First-principles data

1. InPd2Pr2 (space group P4/mbm): r2SCAN permittivity at 633 nm (ε1) -1.2, permittivity at 633 nm (ε2) 15
2. PaCaLiS4 (space group Imma): r2SCAN+rVV10 hole mass (along a) 0.93 m_e, hole mass (along b) 3.5 m_e, hole mass (along c) 3.8 m_e
3. In10PtS10 (space group Pbam): r2SCAN+rVV10 mean Bader basin volume (Pt) 26.9 Å³, mean Bader basin volume (In) 20.1 Å³, mean Bader basin volume (S) 27.6 Å³
4. Y4Se3S2 (space group C2/m): r2SCAN+rVV10 states at the Fermi level 0.34 per eV per atom